compound & symmetry & case & functional & remark & result \\
\hline
amorphous Ga-Zn-O with Ga:Zn = 2:1 & - & O atom (bonded to 2 Ga and 1 Zn; 1.81 Å from the defect) at an O vacancy with one H 4.1 Å away (charge -1; as H on metal; the missing O was bonded to 2 Ga and 1 Zn; the metals nearest to the vacant site are Zn at 1.3 Å, Ga at 1.4 Å, Ga at 2.5 Å, Ga at 3.3 Å and Ga at 3.7 Å) & r2SCAN & not checked against measurements; a learned potential made the glass; metals trap two of the electrons; includes a lasting rearrangement of the glass; without the cell's charged background, about 0.2 eV higher per unit of positive charge; with the core hole its sign may differ & initial-state O 1s core-level binding energy shift relative to the O average in the defect-free film -1.03 eV; defect-induced initial-state shift in the O 1s binding energy of the same atom -0.74 eV \\
zirconium trialuminide & I4/mmm, No. 139 & isolated 0.83 nm thick (101) slab, D023 structure, 17 atomic layers, both faces Al-terminated and cut 0.49 Å above the next Al layer, 300 K, current along [1-1-1] & r2SCAN & not checked against measurements & ballistic conductance per unit width at E − E_F = -0.2 eV 3.48 G₀/nm; ballistic conductance per unit width at E − E_F = -0.1 eV 3.35 G₀/nm; ballistic conductance per unit width at E − E_F = +0.1 eV 3.50 G₀/nm; ballistic conductance per unit width at E − E_F = +0.2 eV 3.89 G₀/nm \\
amorphous mixed oxide of indium, gallium and zinc in the atomic proportions 4:2:3 & - & O atom (bonded to 2 In and 2 Ga; 3.37 Å from the defect) at an O vacancy with one H 2.2 Å away (charge -1; as H on metal; the missing O was bonded to 2 In and 2 Ga; the metals nearest to the vacant site are In at 1.5 Å, Zn at 1.7 Å, In at 2.3 Å, Ga at 2.8 Å and Ga at 3.7 Å) & r2SCAN & such values missed their lab check; a learned potential made the glass; metals trap two of the electrons, and in HSE06 such forms are almost never as stable as charge +1 & ¹⁷O quadrupolar coupling constant C_Q 2.67 MHz; η (EFG) 0.61 \\
otherwise hydrogen-terminated Ge(001) 2x1 surface & - & reaction SbCl3(g) → SbCl2* + Cl* (dissociative adsorption) at the two atoms of one dimer (bare Ge and bare Ge), 2.56 nm² cell & r²SCAN+rVV10 & - & length of the newly formed Sb-Ge bond in the product 2.66 angstrom; length of the newly formed Cl-Ge bond in the product 2.20 angstrom \\
gas-phase reaction Ta(CH3)(OH)2Cl2 + H2O → Ta(OH)3Cl2 + CH4 & - & - & r²SCAN-D4//ωB97X-D3(BJ) & the same calculation in ωB97M-V missed its lab check on activation energies & 298 K activation enthalpy for the singlet channel measured from the separated-reactant asymptote 2.9 kJ/mol \\
second transition structure along the aqueous reaction pathway for F⁻-mediated Hf–O scission in HfO2 modeled as a Hf(OH)F2-OHf(OH)3 cluster & - & 3 further explicit waters, etchant at 1 mol/L, a path on which the metal first binds the new group; at this point: Hf-O breaks & ωB97M-V/SMD//B3LYP-D4 & - & Wiberg bond order between the central Hf and the leaving O 0.05; IAO partial charge of the central Hf 1.88 e; net atomic charge of the leaving O from IAO population analysis -0.90 e \\
wurtzite aluminum nitride & P63mc, No. 186 & Ca–Li complex (Ca_Al–Li_Al), charge -2, spin 1/2, about Cs symmetry, nucleus: Ca with 5 N at 2.16 to 2.78 Å, part of the defect, 2.16 Å from the atom with the most spin & HSE06 & the isotropic part lacks core polarization & smallest principal ⁴³Ca hyperfine interaction constant by absolute value -14.9 MHz; Ca-43 hyperfine principal value with the intermediate modulus -15.0 MHz; principal ⁴³Ca hyperfine coupling largest in magnitude -36.8 MHz \\
ScF3(OH)(H2O)2⁻ (aq) & - & distorted octahedral, singlet & B3LYP-D4/C-PCM with no outer waters & - & minimum bond length r_min(Sc–F) 1.963 angstrom; Sc–F bond length (max) 1.993 angstrom; Sc–OH bond length 2.013 angstrom; distance from Sc to the nearest coordinated water oxygen 2.319 angstrom; max. scandium–water bond length r(Sc–O_w) 2.341 angstrom \\
a-InGaZnO4 obtained at a quenching rate of 270 K ps⁻¹ & - & In atom (neighbours O at 2.10, 2.12, 2.15, 2.17 and 2.25 Å; H at 2.30 Å; nearest metal Zn at 3.07 Å; 2.28 Å from the defect) at an O vacancy holding one H (charge 0; as H on metal; the missing O was bonded to 2 In, 1 Ga and 1 Zn; nearest metals Ga at 1.8 Å, Zn at 2.0 Å, In at 2.3 Å, In at 3.6 Å and In at 3.7 Å) & HSE06 on r²SCAN geometries & a learned potential made the glass; this form is never the stable one in HSE06 & s-orbital spin population in the atom's PAW sphere 0.003 electrons; p spin population ρ_p inside the atom's PAW sphere 0.001 electrons; local d spin magnetization in the PAW sphere 0.000 electrons \\
amorphous Ta2O5 with a surface OH density of 4.7 nm⁻² & - & etch step *Ta + *OH + HF(g) → *Ta-F + H2O(g) (HF turning OH into H2O), at a site with one Ta that starts bonded to O at 1.90, O at 1.90, O at 1.90, O at 2.04, O at 2.09 and O at 2.10 Å, 1.27 nm² cell & rev-vdW-DF2//r²SCAN+rVV10 & not checked against measurements; a higher saddle may lie on the way; one patch of a glass that a learned potential made; other bonds change too; the saddle covers only a later part of the step; the surface is metastable, as it has a lower form & E_a (from the adsorbed state) 0.53 eV \\
GaP(110) surface without adsorbates & - & recoil ejection of Ga from the surface, kick along the outward normal to the Ga atom, which has 3 Ga-P bonds to the surface and lies 0.60 Å below the highest atom, 1.25 nm² cell at 0 K & r²SCAN+rVV10 on r²SCAN geometries & not checked against measurements & energy cost of removing a neutral gallium atom with all atomic positions fixed 6.54 eV \\
In2O3 in the amorphous phase & - & O atom (bonded to 4 In; 2.69 Å from the defect) at an O vacancy holding one H (charge +1; as H on metal; the missing O was bonded to 4 In; nearest metals In at 2.0 Å, In at 2.1 Å, In at 2.2 Å, In at 2.9 Å and In at 3.5 Å) & LAK on r²SCAN geometries & such values missed their lab check; a learned potential made the glass & ¹⁷O quadrupolar coupling constant C_Q 2.89 MHz \\